DFT results

Mn2VSi [F-43m] | MACE-MPA-0 (machine-learned potential) | energy of mixing from Mn3Si and V3Si in the Fm-3m structure: 24.15 meV/atom